Computed values

Ir₄Rh₄Zn₄Al₃In (P-42m, #111) was studied in r2SCAN (remark: doubtful), where its average DOS within approximately ±0.4 eV of the Fermi level equals 0.288 states/eV per atom.
Within vdW-DF-cx, YCrB₄ (Cmmm, #65) is found to have an average DOS within approximately ±0.4 eV of the Fermi level of 0.215 states/eV per atom.
Within OFR2, PbSi₅ (Fmm2, #42) (-3% uniaxial strain along [100]) is found to have an average DOS within approximately ±0.4 eV of the Fermi level of 0.155 states/eV per atom.
TiCo₆Pt₅ (Cmmm, #65) was studied in AM05, where its average DOS within approximately ±0.4 eV of the Fermi level equals 1.215 states/eV per atom, its spin polarisation of the electronic states near the Fermi level equals -56.51 % and its largest local spin magnetic moment μ_spin equals 1.548 μ_B.